DFT results

Sc3B2C3 (Cmmm) was studied in DFT-r2SCAN, where its calculated band-gap energy equals 0.00 eV. Within r2SCAN+U, manganotapiolite (manganese tantalate) is found to have an OER overpotential of 0.81 V, a reaction free energy of the OH* → O* step of 2.04 eV, a ΔG(*OH) of 0.29 eV and a distance of the descriptor ΔG(*O) − ΔG(*OH) from 1.6 eV of 0.44 eV.